Computed values

HfGeSi4N8 (Pm) by PBE -> mean distance from the Hf site to its 4 nearest neighbours 2.000 Å
Sc2HfSiO7 (Cm, monoclinic) by PBEsol -> mean distance from the Hf site to its 4 nearest neighbours 1.953 Å
GeHf2O6 (C2, monoclinic) by PBEsol -> mean distance from the Hf site to its 4 nearest neighbours 1.985 Å
GeHf2N4 (Pm, monoclinic) by PBEsol -> mean distance from the Hf site to its 4 nearest neighbours 2.049 Å
HfSi5Ge6 (C2, monoclinic) by PBEsol -> mean distance from the Hf site to its 4 nearest neighbours 2.609 Å
HfSi3O8 (R3m), on the lattice of GeSi3O8 by PBEsol (remark: doubtful) -> mean distance from the Hf site to its 4 nearest neighbours 1.853 Å
HfSiC2 (Pm, monoclinic) by r2SCAN -> mean distance from the Hf site to its 4 nearest neighbours 2.196 Å
Ge3Hf3N8 (Pm) by PBEsol -> mean distance from the Hf site to its 4 nearest neighbours 2.031 Å
HfSiO4 (P2) by r2SCAN -> mean distance from the Hf site to its 4 nearest neighbours 1.928 Å
Hf3GeSi2N8 (Pm, monoclinic) by PBEsol -> mean distance from the Hf site to its 4 nearest neighbours 2.016 Å
HfSi2N4 (P21/m, monoclinic) by PBEsol -> mean distance from the Hf site to its 4 nearest neighbours 2.034 Å
HfSi7C8 (Pm, monoclinic) by r2SCAN -> mean distance from the Hf site to its 4 nearest neighbours 2.086 Å
HfSi4C5 (Cm, monoclinic) by PBE -> mean distance from the Hf site to its 4 nearest neighbours 2.142 Å
HfSi2Ge3 (Cm, monoclinic) by PBEsol -> mean distance from the Hf site to its 4 nearest neighbours 2.722 Å
Mg2GeHfO6 (Cc, monoclinic) by r2SCAN -> mean distance from the Hf site to its 4 nearest neighbours 1.934 Å
GeHfO4 (P21/m, monoclinic) by PBEsol -> mean distance from the Hf site to its 4 nearest neighbours 1.976 Å